The Au_Si–Sb_Si complex in diamond cubic elemental silicon (space group #227) (charge +1, spin 1/2, about Cs symmetry, nucleus: Sb with 3 Si at 2.53 to 2.54 Å and 1 Au at 2.61 Å, part of the defect, 4.08 Å from the atom with the most spin) was studied in DFT-HSE06 (remark: the ground state is unsure; the isotropic part lacks core polarization), where its A_iso(¹²¹Sb) equals -41.9 MHz and its axial component (A∥ − A_iso)/2 of the antimony-121 hyperfine tensor equals 8.33 MHz.